First-principles data

r²SCAN+D3(BJ) predicts that TiHfSe4 (P-3m1, trigonal) (+3% uniaxial strain along [11-20]) (remark: doubtful: the gap is so narrow that the bands may be crossed or inverted) has a calculated lowest direct bandgap of 0.220 eV.
PW91 gives a sheet of Sb2Se3 a calculated lowest direct bandgap of 0.898 eV.